Calculated properties

Task: estimate the r²SCAN result for Ca₂Cu₃ (space group Cmce).
Answer: colour CIELAB (L*) 83, colour CIELAB (a*) 3, colour CIELAB (b*) 10 and colour CIELAB (C*) 11

Q: What does r²SCAN give for FeB-type YNi (space group Pnma)?
A: The colour CIELAB (L*) is 81, the colour CIELAB (a*) is 0.00, the colour CIELAB (b*) is 1 and the colour CIELAB (C*) is 1.

Q: What does r²SCAN give for LaMoN₃ (space group P4mm)?
A: The colour CIELAB (L*) is 65, the colour CIELAB (a*) is -1, the colour CIELAB (b*) is -6 and the colour CIELAB (C*) is 6.

Task: estimate the r²SCAN result for GeTi (space group Pnma).
Answer: colour CIELAB (L*) 75, colour CIELAB (a*) 1, colour CIELAB (b*) 7 and colour CIELAB (C*) 7

Q: What does r²SCAN give for Hf₆InMg (space group P4/mmm)?
A: The colour CIELAB (L*) is 81, the colour CIELAB (a*) is -1, the colour CIELAB (b*) is 6 and the colour CIELAB (C*) is 6.

Task: estimate the r²SCAN result for Mo₄V₃W₄ (space group C2/m).
Answer: colour CIELAB (L*) 80, colour CIELAB (a*) 1, colour CIELAB (b*) 1 and colour CIELAB (C*) 1

Task: estimate the r2SCAN+rVV10 result for IrPtTe₆ (space group R3̄).
Answer: colour CIELAB (L*) 83, colour CIELAB (a*) -2, colour CIELAB (b*) 2 and colour CIELAB (C*) 3

Task: estimate the r²SCAN result for BaMnCuAs2 (space group I-4m2).
Answer: colour CIELAB (L*) 64, colour CIELAB (a*) -2, colour CIELAB (b*) -1 and colour CIELAB (C*) 3

Task: estimate the r2SCAN+rVV10 result for LaPdSb₂ (space group P4/nmm).
Answer: colour CIELAB (L*) 72, colour CIELAB (a*) -2, colour CIELAB (b*) 2 and colour CIELAB (C*) 3

Task: estimate the r²SCAN result for Au₃Cu (space group I4/mmm).
Answer: colour CIELAB (L*) 82, colour CIELAB (a*) 4, colour CIELAB (b*) 13 and colour CIELAB (C*) 13

Task: estimate the r2SCAN+rVV10 result for Ca2RhB (space group R3m).
Answer: colour CIELAB (L*) 80, colour CIELAB (a*) -11, colour CIELAB (b*) 9 and colour CIELAB (C*) 14

Q: What does r²SCAN give for Co₉Ta₂W (space group P4/mmm)?
A: The colour CIELAB (L*) is 84, the colour CIELAB (a*) is 0.00, the colour CIELAB (b*) is -1 and the colour CIELAB (C*) is 1.

Q: What does r²SCAN give for Fe₃NbTi₂ (space group P4/mmm)?
A: The colour CIELAB (L*) is 76, the colour CIELAB (a*) is 1, the colour CIELAB (b*) is 1 and the colour CIELAB (C*) is 2.

Q: What does r²SCAN give for Ca₂NiPd₃Sn₄ (space group P4̄m2)?
A: The colour CIELAB (L*) is 82, the colour CIELAB (a*) is -1, the colour CIELAB (b*) is 11 and the colour CIELAB (C*) is 11.

Q: What does r²SCAN give for InPd₂Y₂ (space group Cmmm)?
A: The colour CIELAB (L*) is 75, the colour CIELAB (a*) is 6, the colour CIELAB (b*) is 6 and the colour CIELAB (C*) is 9.

Q: What does r²SCAN give for Ga₆In₂Sn (space group P3̄m1)?
A: The colour CIELAB (L*) is 95, the colour CIELAB (a*) is 0.00, the colour CIELAB (b*) is 0.00 and the colour CIELAB (C*) is 0.00.

Task: estimate the r²SCAN result for Bi₄Pd₂Rh (space group C2/m).
Answer: colour CIELAB (L*) 84, colour CIELAB (a*) 2, colour CIELAB (b*) 4 and colour CIELAB (C*) 5

Q: What does r²SCAN give for cobalt distannide (CoSn₂) (space group C2/m)?
A: The colour CIELAB (L*) is 77, the colour CIELAB (a*) is 0.00, the colour CIELAB (b*) is 1 and the colour CIELAB (C*) is 1.

Q: What does r²SCAN give for CrGaMn₂ (space group P4/mmm)?
A: The colour CIELAB (L*) is 74, the colour CIELAB (a*) is 4, the colour CIELAB (b*) is 4 and the colour CIELAB (C*) is 6.

Q: What does r²SCAN give for GaNiRhTi (space group I4̄m2)?
A: The colour CIELAB (L*) is 79, the colour CIELAB (a*) is -7, the colour CIELAB (b*) is 3 and the colour CIELAB (C*) is 8.

Q: What does r²SCAN give for Mg₇Pt₄Sr₃ (space group C2/m)?
A: The colour CIELAB (L*) is 85, the colour CIELAB (a*) is -3, the colour CIELAB (b*) is 8 and the colour CIELAB (C*) is 9.

Q: What does r²SCAN give for CuN₄Ti₆ (space group Cmcm)?
A: The colour CIELAB (L*) is 77, the colour CIELAB (a*) is 3, the colour CIELAB (b*) is 3 and the colour CIELAB (C*) is 4.

Q: What does r2SCAN+rVV10 give for BaGe₂Rh₂Sr (space group P4mm)?
A: The colour CIELAB (L*) is 70, the colour CIELAB (a*) is 6, the colour CIELAB (b*) is 10 and the colour CIELAB (C*) is 12.

Q: What does r²SCAN give for Au₂CuIn₃Sc₃ (space group P6̄2m)?
A: The colour CIELAB (L*) is 78, the colour CIELAB (a*) is -1, the colour CIELAB (b*) is 7 and the colour CIELAB (C*) is 7.

Task: estimate the r²SCAN result for LaSrZn₂ (space group P4/mmm).
Answer: colour CIELAB (L*) 84, colour CIELAB (a*) -8, colour CIELAB (b*) 8 and colour CIELAB (C*) 11

Task: estimate the r²SCAN result for AgGa₃Y₃ (space group C2/m).
Answer: colour CIELAB (L*) 74, colour CIELAB (a*) 1, colour CIELAB (b*) 9 and colour CIELAB (C*) 9

Q: What does r2SCAN+rVV10 give for AuSnTe₃ (space group P1̄)?
A: The colour CIELAB (L*) is 74, the colour CIELAB (a*) is 0.00, the colour CIELAB (b*) is -5 and the colour CIELAB (C*) is 5.

Task: estimate the r²SCAN result for LaRh6SiAs3 (space group P-6m2).
Answer: colour CIELAB (L*) 78, colour CIELAB (a*) -2, colour CIELAB (b*) 0.00 and colour CIELAB (C*) 2

Q: What does r²SCAN give for Al₃Cu₂Pd₂ (space group R3̄m)?
A: The colour CIELAB (L*) is 68, the colour CIELAB (a*) is 26, the colour CIELAB (b*) is -4 and the colour CIELAB (C*) is 26.

Task: estimate the r²SCAN result for HfPd₂Zr (space group P4/mmm).
Answer: colour CIELAB (L*) 84, colour CIELAB (a*) -7, colour CIELAB (b*) 44 and colour CIELAB (C*) 44

Q: What does r²SCAN give for PdRu₂Zn₉ (space group P4/mmm)?
A: The colour CIELAB (L*) is 75, the colour CIELAB (a*) is 1, the colour CIELAB (b*) is 9 and the colour CIELAB (C*) is 9.

Q: What does r²SCAN give for Hf₂NNi (space group Cmcm)?
A: The colour CIELAB (L*) is 73, the colour CIELAB (a*) is 1, the colour CIELAB (b*) is 0.00 and the colour CIELAB (C*) is 1.